| Formula | Symmetry | Theory | Result |
|---|---|---|---|
| Ag2ZnSnS4 | Pmn21 | GGA-PBEsol | shear modulus (Hill average) 18.86 GPa; Young's modulus (Hill average) 51.57 GPa; Poisson's ratio (Hill average) 0.367; longitudinal speed of sound in a polycrystal 4.268 km/s; transverse speed of sound in a polycrystal 1.956 km/s |
| cubic Ba2LaFeO6 | Fm-3m | PET-OMat-S (machine-learned potential) | shear modulus (Hill average) 51.73 GPa; Young's modulus (Hill average) 132.4 GPa; Poisson's ratio (Hill average) 0.280; longitudinal speed of sound in a polycrystal 5.257 km/s; transverse speed of sound in a polycrystal 2.908 km/s; elastic Debye temperature 388.1 K |
| rhombohedral Ga3In2P5 | R3m | PET-OMAD-S (machine-learned potential) | shear modulus (Hill average) 35.80 GPa; Young's modulus (Hill average) 92.01 GPa; Poisson's ratio (Hill average) 0.285; Vickers hardness (empirical estimate) 5.406 GPa; longitudinal speed of sound in a polycrystal 5.181 km/s; transverse speed of sound in a polycrystal 2.840 km/s |
| Zn4CdS5 | I-4m2 | SevenNet-0 (machine-learned potential) | shear modulus (Hill average) 27.07 GPa; Young's modulus (Hill average) 71.62 GPa; elastic constant C11 110.8 GPa; elastic constant C12 35.19 GPa; elastic constant C13 55.97 GPa; elastic constant C33 91.62 GPa |